Simulation summary

| compound | case | theory | remark | site-averaged root-mean-square width of the overall ESR hyperfine envelope from In, Ga and H nuclei (11 sites) [mT] | minimum standard deviation of the full EPR spectrum due to In, Ga and H hyperfine coupling among 11 sites [mT] | total In, Ga and H hyperfine broadening of the ESR signal (1σ), highest of 11 sites [mT] | 1σ spread of ΔB_rms for the full ESR pattern from In, Ga and H hyperfine splittings (11 sites) [mT] |
|---|---|---|---|---|---|---|---|
| a-InGaZnO4 (cooling rate 270 K/ps) | O vacancy holding one H (charge 0; with one electron trapped on metals) | r2SCAN | not checked against measurements; a learned potential made the glass; such forms are almost never the stable ones; some sites may ionize in a larger cell; some sites aren't minima in HSE06 | 432.3 | 103.5 | 729.2 | 207.5 |